* SnTe (space group Pnma): PET-OMat-S (machine-learned potential) lowest optical phonon at the zone centre (negative if imaginary) 21.17 cm⁻¹
* Au4Ge4BiSb3 (space group P3m1): rev-vdW-DF2 (remark: doubtful: it includes the strain energy of another functional's geometry) energy of mixing from AuGeBi and AuGeSb in the P3m1 structure 2.555 meV/atom
* δ-Ni2Al3 (space group P-3m1): DFT-HSE06 lowest optical phonon at the zone centre (negative if imaginary) 207.2 cm⁻¹
* SnPb4Se2Te3 (space group R3m), (0001) biaxial strain, ε = -4.5%: r2SCAN+SOC computed band gap 0.00 eV
* AlScN2 (space group I41/amd), (110) biaxial strain, ε = -1.5%: DFT-r2SCAN (remark: without LO-TO splitting) top optical phonon 696 cm⁻¹
* Sn2Zn (space group Fm-3m): optB88-vdW volume 25.9 Å³ per atom
* Ga2Al3P4As (space group Imm2): GW (G0W0@r2SCAN) computed band gap 2.23 eV
* AuKRbAs (space group P21/m): MACE-MPA-0 (machine-learned potential) shear modulus (Hill average) 7.08 GPa, Young's modulus (Hill average) 18.86 GPa, Poisson's ratio (Hill average) 0.331, longitudinal speed of sound in a polycrystal 2.349 km/s, transverse speed of sound in a polycrystal 1.180 km/s, elastic Debye temperature 123.7 K